First-principles data

crystal & symmetry & system & functional & remark & result \\
\hline
Pd7Cr3 & C2/m, monoclinic & (010) slab, 7.7 Å film & DFT-PBEsol & not the ground state & magnetic moment per atom 1.05 Bohr magnetons per atom \\
chalcopyrite CuBSe2 & - & Ge_B center, 1 in 8 & PBEsol+D3 & doubtful: it includes the strain energy of another functional's geometry & substitutional energy 1.10 eV \\
ScFe4P2 & P42/mnm & (100) surface, 10.2 Å film & DFT (r2SCAN) & doubtful: it includes the strain energy of another functional's geometry & surface energy σ 2.11 J/m² \\
CsCl-type CoTi & - & Sc_Ti center, 1 in 16 & DFT-PBEsol & - & substitutional energy 0.16 eV \\
Mg2Ca6Ba & P4/mmm, tetragonal & neutral Xe_i center, 36-atom cell & hybrid DFT (HSE06) & - & mean density of states in a window of roughly ±0.4 eV centred on EF 0.887 states/eV per atom \\
KNaTl2O2 & Cm & (010) surface, 7.1 Å film & WC & doubtful: it includes the strain energy of another functional's geometry & surface energy σ 0.31 J/m² \\
YB2C2 & I4/mcm, tetragonal & Ta_Y center, 1 in 8 & hybrid DFT (HSE06) & - & mean density of states in a window of roughly ±0.4 eV centred on EF 0.135 states/eV per atom \\
Rh2Cr & Cmcm, orthorhombic & - & r²SCAN-L & - & mean density of states in a window of roughly ±0.2 eV centred on EF 0.917 states/eV per atom \\
PtSn3S8 & P-3m1, trigonal & - & PET-MAD-S 1.6+D3(BJ) (machine-learned potential) & - & c44 13.16 GPa; highest phonon frequency at q = 0 for the cell used in the calculation 329.0 cm⁻¹; ΔE_mix vs. P-3m1 SnS2 and P-3m1 PtS2 1.837 meV per atom; Hill-averaged Poisson ratio 0.246 \\
Sc2NO & C2/c, monoclinic & (001) slab, 11.1 Å film & HISS & - & mean density of states in a window of roughly ±0.2 eV centred on EF 0.281 states/eV per atom \\
In2Pd4La & - & (101) slab, about 9 Å thick (on the ordered crystal's own axes), with Ga for the outermost In & N12 & - & mean density of states in a window of roughly ±0.2 eV centred on EF 0.437 states/eV per atom \\
CrInCs2Br6 & Fm-3m, cubic & neutral V_Br center, 30-atom cell, from the pure elements & MACE-MPA-0 (machine-learned potential) & not the ground state & defect formation energy 1.51 eV \\
Ag2Te2S & C2/m & (010) surface, 6.4 Å film & hybrid DFT (HSE06) & doubtful: it includes the strain energy of another functional's geometry & surface energy σ 0.25 J/m² \\
BaSi2-type BaGe2 & - & La_Ba center (9-fold site), 1 in 16 & DFT (r2SCAN) & - & substitutional energy 0.43 eV \\
Mo5NbTi2 & I4/mmm, tetragonal & - & DFT (r2SCAN) & - & mean density of states in a window of roughly ±0.4 eV centred on EF 0.990 states/eV per atom \\
Ag3PdHf2 & P4mm, tetragonal & - & DFT (r2SCAN) & - & lattice parameter a 3.492 angstrom; length of lattice vector c 8.804 angstrom; ρ 12.18 g/cm^3; mean distance to the closest neighbouring atom 2.828 angstrom; Ag–neighbour distance averaged over the 10 closest atoms 2.894 angstrom \\
GaAl2In2As4Sb & Imm2, orthorhombic & - & WC & doubtful: it includes the strain energy of another functional's geometry & formation energy from the elements -0.26 eV/atom \\
NbHfCN & P3m1, trigonal & (11-20) slab, 7.8 Å film & hybrid DFT (HSE06) & - & calculated band gap 0.00 eV \\
CeHg3 & P63/mmc & (0001) surface, 7.4 Å film & DFT-PBEsol & - & magnetic moment per atom 0.28 Bohr magnetons per atom \\
AlB2-type YB2 & - & Rh_Y center, 1 in 8 & DFT (LDA) & - & mean density of states in a window of roughly ±0.4 eV centred on EF 0.278 states/eV per atom \\
In2ScRbCl6 & R3, rhombohedral & Zn_In center (site 2 of 2), 1 in 6 & DFT (r2SCAN) & - & total spin magnetic moment of the cell 1 μB; largest on-site spin moment 0.341 μB \\
Sc2Ge2Se5 & Cm, monoclinic & (010) slab, 10.9 Å film & HISS & - & calculated lowest direct band-gap energy E_dir 2.474 eV \\
In2Ag2Au3 & C2/m, monoclinic & (100) slab, 11.8 Å film & MS-PBEl & doubtful: it includes the strain energy of another functional's geometry & surface energy σ 0.64 J/m² \\
Cs2Sb & Pnma, orthorhombic & (010) slab, 9.5 Å film & hybrid DFT (HSE06) & doubtful: it includes the strain energy of another functional's geometry & surface energy σ 0.22 J/m² \\